MACE-MPA-0+D3(BJ) (machine-learned potential) gives the neutral point defect V_Mg (site 1 of 2) in Mg2CdZn3Te6 (magnesium cadmium zinc telluride) (P3m1, trigonal) (36-atom cell, μi = μi(pure element)) an E_form of 2.91 eV.